Simulation summary

Task: estimate the r2SCAN+rVV10 result for a configurationally random alloy of HgxZn1−xSe (x = 0.629) in F-43m, no. 216.
Answer: volume 26.3 Å³ per atom

Q: What does HSE give for antisite N on the Al sublattice in AlScN2 in Pmc21, no. 26?
A: The transition level above valence band (+2/0) is 1.47 eV, the transition level below conduction band (+2/0) is 2.76 eV, the transition level above valence band (0/-1) is 2.55 eV, the transition level below conduction band (0/-1) is 1.67 eV, the transition level above valence band (-3/-4) is 3.11 eV and the transition level below conduction band (-3/-4) is 1.12 eV.

Task: estimate the r²SCAN result for the (10-14) surface plane of Ga5Ba6O in R-3c, no. 167 (outermost layer half a layer of Ba, subsurface Ba and 2 Ga and, on the other side, outermost layer half a layer of Ba, subsurface Ba).
Answer: mean surface energy 0.54 J/m² and mean tensile surface stress averaged over directions 0.7 N/m

Q: What does r2SCAN+rVV10 give for a neutral vacant Te site in SnAuTe in P213, no. 198 (Te-rich)?
A: The unrelaxed formation energy is 1.71 eV.